First-principles data

Crystal  Symmetry  Method  Result
RbSbSe2  P-1, triclinic  r²SCAN+rVV10  me* at 4° from b 0.26 m₀; electron effective mass me* at 5° from the (001) normal 3.9 m₀; effective mass of electrons at an angle of 16° to the normal of the (100) plane 7.8 m₀
CuF6Tl2Zn  I4/mmm, tetragonal  r²SCAN  me* in the ab plane 17 m₀